First-principles data

With RPBE//rev-vdW-DF2, we obtain for the reaction CpH* → (Cp)* + H* on Al-terminated D023-ZrAl3(110) (remark: not checked against measurements) an energy change of the surface reaction, each species adsorbed on its own of -0.18 eV.
With r2SCAN+rVV10, we obtain for SiMe3(NMe2) adsorbed on α-quartz SiO2(0001) with 9.7 F per nm² (coverage 0.70 per nm², intact) (remark: not checked against measurements) an adsorbate binding energy Eb (more negative = stronger binding) of -0.51 eV.
Calculations on gold on the aluminum site in α-Al2O3 (net spin 2 μB at charge 0 and 1 μB at charge -1) with HISS (remark: such values missed their lab check) yield a vertical transition energy for radiative electron capture, initial charge state 0 of 3.68 eV, a vertical photoionization energy for electron emission from charge state -1 of 6.72 eV, a vertical transition energy for radiative hole capture, initial charge state -1 of 2.73 eV and a vertical valence-band-to-defect transition energy, initial charge 0 of 5.77 eV.
Calculations on an O atom (bonded to 2 Ga and 1 Zn; 3.49 Å from the defect) at interstitial H (charge +1; as a hydroxyl; nearest metals Ga at 2.4 Å, Zn at 2.6 Å, Ga at 2.7 Å, Ga at 2.9 Å and Zn at 3.0 Å) in amorphous mixed oxide of indium, gallium and zinc in the atomic proportions 1:3:2 with LAK on r2SCAN geometries (remark: such values missed their lab check; a learned potential made the glass) yield a NQCC C_Q for ¹⁷O of 5.46 MHz.